Calculated properties

crystal  symmetry  theory  result
cubic Ti4Ru7Ge6  #229  r2SCAN meta-GGA  ε′(633 nm) 5.7; ε″(633 nm) 31
orthorhombic Ti3Co  #63  r2SCAN meta-GGA  average spin moment per Co atom including induced moments 0.55 μB
double perovskite Ba2ZnReO6  -  r2SCAN meta-GGA  energy separation between the spin-up and spin-down valence band maxima 2.42 eV; spin splitting between the conduction band edges 0.21 eV
hexagonal Nb2Co4P3  #189  r2SCAN meta-GGA  nearest-neighbour bond length d(Co–P) 2.07 Å; nearest-neighbour bond length d(Nb–P) 2.43 Å
K2ThCl6  P21/c  r2SCAN+rVV10  effective mass of holes at 15° to the c-axis 4.0 m_e; effective hole mass parallel to b 18 m_e; effective mass of holes at 15° to the bc-plane normal 37 m_e
cubic Zr4Rh7Ga6  #229  r2SCAN meta-GGA  bulk elastic modulus 174 GPa
monoclinic Ba3Rh2Ga4  #12  r2SCAN meta-GGA  interband ε2 at 3 eV 7.5; interband ε2 at 5 eV 5.1
monoclinic Ba2CdO2I2  #12  r2SCAN+rVV10  Ba-site Vzz 10.4 ×10²¹ V/m²; asymmetry parameter η of the Ba EFG tensor 0.77; magnitude of CQ(Ba) 59.2 MHz; max. NQR freq. (Ba) 32.4 MHz; Cd-site Vzz -33.1 ×10²¹ V/m²; asymmetry parameter η of the Cd EFG tensor 0.08
tetragonal Sr2Mg3AlSn4  #115  r2SCAN meta-GGA  ε′(633 nm) 12; ε″(633 nm) 20
monoclinic K2CaNpSe4  #10  r2SCAN+rVV10 shifted to the HSE06 gap  calculated offset of the absorption onset above the band gap 0.36 eV; photon energy at which the direct absorption coefficient reaches 10 μm⁻¹ 2.87 eV; direct-transition absorption coefficient α(589 nm) 0.00 per μm; ideal solar conversion efficiency of a 0.5 micron thick PV cell without phonon-assisted absorption 13.9 %
monoclinic Rb3CuMn2Cl9  #12  r2SCAN+U  cell volume per atom 25.1 Å^3/atom
tetragonal LaMoMnSi2  #119  r2SCAN meta-GGA  cell volume per atom 18.7 Å^3/atom